Al5Mn2V (I4/mmm) by SevenNet-0 (machine-learned potential) (remark: doubtful: it relaxed to a cell whose proportions differ from the given one's by over 8%; without LO-TO splitting) => highest optical phonon frequency at Γ 307 cm^-1
AlMn4C2As (P-6m2) by GGA-PBEsol (remark: without LO-TO splitting) => highest optical phonon frequency at Γ 638 cm^-1
La3P2 (R-3m) by GGA-PBEsol (remark: without LO-TO splitting) => highest optical phonon frequency at Γ 270 cm^-1
ZrY2Mg6 (P6/mmm) by WC (remark: without LO-TO splitting) => highest optical phonon frequency at Γ 302 cm^-1
Al2Ga3SbN3As3 (P31m) by GGA-PBEsol (remark: without LO-TO splitting) => highest optical phonon frequency at Γ 635 cm^-1
AuAgS2 (C2/m) by GGA-PBEsol (remark: without LO-TO splitting) => highest optical phonon frequency at Γ 321 cm^-1
Ga2ZnPt2 (P4/mbm) by GGA-PBEsol (remark: without LO-TO splitting) => highest optical phonon frequency at Γ 239 cm^-1
Ti2PtAgAl2 (P-6m2) by PET-OMat-S (machine-learned potential) (remark: without LO-TO splitting) => highest optical phonon frequency at Γ 317 cm^-1